Calculated properties

formula & space group & system & theory & remark & mean electron effective mass [m_e] \\
\hline
Sn2Ge3SiN8 & Cm & +2.4% uniaxial strain along [001] & PW91 & - & 0.15 \\
Sn$_{4}$Si$_{4}$Te$_{9}$S$_{3}$ & P1, #1 & - & LAK & - & 0.49 \\
lead aluminum titanium oxide (PbAl$_{2}$TiO$_{6}$) & I$\bar{4}$2m, #121 & - & LAK & doubtful & 1.63 \\
byströmite (MgSb$_{2}$O$_{6}$) & - & - & DFT (PBEsol) & - & 0.26 \\
KCO$_{2}$ & Pbam, #55 & [010]–[001] shear strain: +4.5% & DFT (PBEsol) & - & 1.46 \\
barium lead hafnium oxide (BaPbHf$_{2}$O$_{6}$) & P4/mmm, #123 & - & DFT (PBE) & doubtful & 0.83 \\
BaHfSi3O9 & P-6c2 & -0.8% biaxial strain parallel to (0001) & DFT (PBEsol) & - & 0.52 \\
Al$_{2}$Y$_{2}$BN$_{5}$ & R3m, #160 & - & DFT (PBE) & - & 0.22 \\
copper indium gallium oxide (Cu$_{2}$InGaO$_{4}$) & C2/m, #12 & - & mBJ & - & 0.56 \\
Cu2GaVSe4 & I-4 & - & DFT (PBEsol) & doubtful: the gap is so narrow that the bands may be inverted & 1.38 \\
zinc titanium molybdenum oxide (ZnTiMoO$_{6}$) & Cm, #8 & - & DFT-LDA & doubtful & 1.87 \\
tetragonal Ruddlesden-Popper Hf$_{2}$Sr$_{3}$O$_{7}$ & - & -1.6% biaxial strain parallel to (001) & DFT (PBE) & - & 0.50 \\